DFT results

DFT-r2SCAN run on NiCuSi in P63/mmc, (11-20) surface, no spin finished: electron work function = 4.99 eV
DFT-r2SCAN run on CaAlSi in Pnma, (013) surface finished: electron work function = 3.30 eV
r²SCAN+rVV10 run on Au2Zn3 in Cmcm, (001) surface finished: electron work function = 4.81 eV
DFT-PBEsol run on (0001)-oriented ScHfNb₄ surface in P3̄m1 finished: electron work function = 3.28 eV
DFT-r2SCAN run on (210)-oriented TaNiGe surface in Pnma, spin-restricted finished: electron work function = 4.60 eV
DFT-r2SCAN run on (001)-oriented Mg₂ZnGa surface in I4/mcm finished: electron work function = 4.05 eV
r²SCAN+rVV10 run on Sr4Ge3N2 in P21/m, (20-1) surface finished: electron work function = 2.36 eV
DFT-r2SCAN run on (0001)-oriented Ni₃Ge surface in P6₃/mmc, spin-restricted finished: electron work function = 4.98 eV